a mean-field microkinetic model on rev-vdW-DF2 (worse than guessing on published processes) predicts that thermal ALD of Mo on Mo(110) from MoH2(EtCp)2, then chd (doses: 10 Pa for 2 s then 100 Pa for 10 s, with 5 s purges, chd: 1,3-cyclohexadiene) (remark: this model missed its lab check; the precursor already loosens a ligand as it lands; the model has no sink for the precursor's carbon, so any that stays limits growth; no growth of Mo, with solid MoC favoured; that may be false, as this functional puts deposition too far uphill) has a net Mo atom uptake per ALD cycle at 100 °C of 0.00 atoms/nm² and a net Mo atom uptake per ALD cycle at 200 °C of 0.00 atoms/nm².